Calculations on KBaAs (space group F$\bar{4}$3m, #216) (at the lattice parameters of KBaSb) with PBEsol yield a G$_{VRH}$ of 8.13 GPa, an isotropic Young's modulus in the Voigt–Reuss–Hill (VRH) scheme of 19.75 GPa, a single-crystal elastic constant C11 of 32.14 GPa, a single-crystal elastic constant C12 of 1.20 GPa and a single-crystal elastic constant C44 of 5.13 GPa.